compound, system, functional, remark, solute energy on the TiN fracture surface minus that on a substitutional site in bulk Al3Sc [eV]
Ti substituting for Sc at the coincidence interface of Al3Sc(111) with Ti-terminated TiN(111), "areal solute density 1/0.87 nm⁻², commensurate 1:4 surface cells, θ = 0°, ε(TiN) = -3.4%, -3.4%", DFT (r2SCAN), "not checked against measurements; an idealized interface, with no sites tried inside the TiN; the conductor would break within itself first", 2.79